DFT results

crystal & symmetry & case & functional & remark & result \\
\hline
HfCoNiSi$_{2}$ & C2/m & Al atom occupying a Si lattice site (next to 3 Co, 1 Ni and 1 Si), 1 out of 12 & SevenNet-0 (machine-learned potential) & - & substitution energy E$_{sub}$ 0.9 eV \\
CrNb$_{2}$CN$_{2}$ & Imm2 & - & r²SCAN & - & mean density of states in a window of roughly ±0.2 eV centred on E$_{F}$ 0.423 states/eV per atom; electron spin polarization in an energy window around E$_{F}$ 23.26 %; maximum site-projected spin moment 2.712 μ_B \\
ordered InTe$_{0.5}$Se$_{0.5}$ & R3m & isolated sheet, 1 monolayer & HSE & doubtful & valence band maximum below the vacuum level 6.1 eV \\
SrGeMoO6 & P312 & (11-20) surface, 7.7 Å film & GGA-PBE & - & electron affinity (EA) 5.7 eV \\
CuO & - & isolated sheet & PBE+D3(BJ) & - & work function 4.8 eV \\
HfSSe & C2/m & isolated sheet, 1 monolayer & MACE-MPA-0+D3(BJ) (machine-learned potential) & - & cleavage energy 0.4 J/m2 \\
ordered GaP$_{0.5}$As$_{0.5}$ (100) surface & Pmn2$_{1}$ & 7.9 Å thick layer & revPBE+D3 & - & electron affinity (EA) 3.8 eV \\
LiAgF4 & P21/c & (001) surface, 4.0 Å film & r²SCAN & - & specific surface energy 0.3 J/m2 \\
ordered In$_{0.75}$Ga$_{0.25}$Te & P3m1 & neutral interstitial O atom, 32-site supercell & PBE+D3(BJ) & - & largest atomic shift in the host crystal 0.386 Å \\
FeB-type TiSi & Pnma & (001) surface, 7.4 Å film & LDA & - & ⟨d$_{NN}$⟩ 2.419 Å; distance between the top and bottom atomic planes of the slab 6.503 Å; shortest interatomic distance 2.332 Å \\
Zr$_{2}$Ti$_{2}$CrN$_{5}$ (010) surface & Immm & 6.5 Å thick layer & GGA-PBEsol & - & work function 3.1 eV \\
GeBiInTe$_{4}$ & R3m & isolated sheet, 1 monolayer & HSEsol & - & calculated electronic band gap 0.3 eV \\
PtPdSe$_{4}$ (001) surface & P2$_{1}$/c & 8.9 Å thick layer & HSE06@PBE & - & valence band maximum below the vacuum level 5.3 eV \\
hcp Pb (0001) surface & P6$_{3}$/mmc & 14.6 Å thick layer & LDA & - & mean density of states in a window of roughly ±0.2 eV centred on E$_{F}$ 0.655 states/eV per atom \\
NbRu$_{3}$Al$_{2}$ (010) surface & Cmmm & 19.1 Å thick layer & GGA-PBEsol & - & mean density of states in a window of roughly ±0.2 eV centred on E$_{F}$ 0.452 states/eV per atom \\
BiAs & C2/m & - & GGA-PBE & - & calculated electronic band gap 0.0 eV \\
MoSTe & Cm & vanadium atom occupying a Mo lattice site (site 1 of 3), 1 out of 9 & PET-OMat-S+D3(BJ) (machine-learned potential) & - & substitution energy E$_{sub}$ -0.2 eV \\
In5GaSe6 & - & neutral In vacancy (site 4 of 5) in a sheet, 36-atom cell & r²SCAN & doubtful & work function 5.9 eV \\
cubic LuCu$_{5}$ & - & Zn atom occupying a Cu lattice site (6-fold site), 1 out of 20 & r2SCAN+SOC & doubtful: it includes the strain energy of another functional's geometry & substitution energy E$_{sub}$ -0.2 eV \\
monoclinic Ga2S3 & Cc & Cl substituting for S (site 3 of 3), 1 in 18 & PW91 & doubtful: it includes the strain energy of another functional's geometry & substitution energy E$_{sub}$ 0.5 eV \\
CoNiSi4 & R-3m & (11-20) surface, 5.7 Å film & WC & - & calculated electronic band gap 0.0 eV \\
ZrGeTe$_{4}$ (110) surface & Cmc2$_{1}$ & 3.8 Å thick layer & GGA-PBE & - & electron affinity (EA) 3.9 eV \\
ordered Cd$_{0.5}$Hg$_{0.5}$S$_{0.5}$Se$_{0.5}$ (11-20) surface & R3m & 8.4 Å thick layer & LDA & - & ⟨d$_{NN}$⟩ 2.491 Å; distance between the top and bottom atomic planes of the slab 7.011 Å; shortest interatomic distance 2.446 Å \\
ordered Sc$_{0.25}$In$_{0.25}$Al$_{0.5}$N (11-20) surface & P3m1 & 5.0 Å thick layer & PET-MAD-S 1.6 (machine-learned potential) & - & specific surface energy 1.7 J/m2 \\